[Ga(C3H2O4)(H2O)4]⁺ cation in water, octahedral, singlet, ligand bound by 2 carboxyl O; ligand, in any protonation state: malonate; B3LYP-D4/C-PCM with 12 explicit outer waters; mean Ga–O_carboxyl distance 1.958 Å; mean Ga–O(water) bond distance 2.007 Å; hydrogen-bond number NHB (donor: solute, acceptor: outer waters) 7; number of H-bonds accepted by the solute from the outer waters 3
aqueous [Ga(C2O4)(OH)(H2O)3], octahedral, singlet, ligand bound by 2 carboxyl O; ligand, in any protonation state: oxalate; B3LYP-D4/C-PCM with 12 explicit outer waters; mean Ga–O_carboxyl distance 1.998 Å; mean Ga–OH bond distance 1.901 Å; mean Ga–O(water) bond distance 2.043 Å; hydrogen-bond number NHB (donor: solute, acceptor: outer waters) 6; number of H-bonds accepted by the solute from the outer waters 7
aqueous [Ga(CHO2)(H2O)5]²⁺, octahedral, singlet, ligand bound by 1 carboxyl O; ligand, in any protonation state: formate; B3LYP-D4/C-PCM with 12 explicit outer waters; mean Ga–O_carboxyl distance 2.001 Å; mean Ga–O(water) bond distance 2.006 Å; hydrogen-bond number NHB (donor: solute, acceptor: outer waters) 9; number of H-bonds accepted by the solute from the outer waters 3
[Ga(C2H3O2)2(H2O)4]⁺ cation in water, octahedral, singlet, ligand bound by 2 carboxyl O; ligand, in any protonation state: acetate; B3LYP-D4/C-PCM with 12 explicit outer waters; mean Ga–O_carboxyl distance 1.974 Å; mean Ga–O(water) bond distance 2.009 Å; hydrogen-bond number NHB (donor: solute, acceptor: outer waters) 6; number of H-bonds accepted by the solute from the outer waters 3